{"compound": "wurtzite GaN", "space_group": "P63mc", "system": "Ca-Ge pair (Ca(Ga)–Ge(Ga)), charge +1, spin 1/2, about C1 symmetry, nucleus: Ga with 4 N at 1.93 to 1.95 Å, 3.37 Å from the atom with the most spin", "method": "r2SCAN on HSE06 geometries", "remark": "the isotropic part lacks core polarization; in a test radical the isotropic part was over 25% off the all-electron value", "⁶⁹Ga isotropic hyperfine coupling [MHz]": -16.1, "dipolar hyperfine coupling T(⁶⁹Ga) (A∥ = A_iso + 2T) [MHz]": 0.56}